Simulation summary

Al-site Ca complexed with Al-site Hf in corundum (Al2O3) (charge +2, spin 1, about C1 symmetry, nucleus: O with 3 Al at 1.87 to 1.94 Å, 1 O at 2.13 Å and 1 Ca at 2.14 Å, 5.83 Å from the atom with the most spin) was studied in DD-PBE0 on HSE06 geometries, where its isotropic hyperfine parameter a for ¹⁷O equals -37.4 MHz, its ¹⁷O anisotropic HFCC A_aniso (A∥ = A_iso + 2A_aniso) equals -37.6 MHz, its ¹⁷O quadrupole coupling constant equals -7.23 MHz and its Voronoi spin population of the atom equals 0.449 electrons.

The band of the N-C stretch of CH3 bonded to N (mixed with the N-C stretch of CH2 bonded to C and N; C-C stretch of CH3 bonded to C; the higher in wavenumber of 2 such; one mode per cell) at the reacting site after the step O-H* + Hf(NEtMe)4 → O-Hf(NEtMe)3* + HNEtMe on Si(100)-(2×1):H,OH (one of each per dimer, OH at the same end of every dimer in a row) (supercell cross-section 1.2 nm²) was studied in rev-vdW-DF2 (remark: the product may have lower forms), where its bond length averaged over the stretching bonds equals 1.460 angstrom.